Simulation summary

Calculations on an O atom (bonded to 1 In, 2 Ga and 1 Zn at 1.83 to 2.65 Å) in reduced-density amorphous InGaZnO4 (ρ = 5.24 g cm⁻³) (undefected host, quenched structure no. 8) with HSE06 on r2SCAN geometries (remark: such values missed their lab check; a learned potential made the glass) yield a C_Q(¹⁷O) of -3.49 MHz.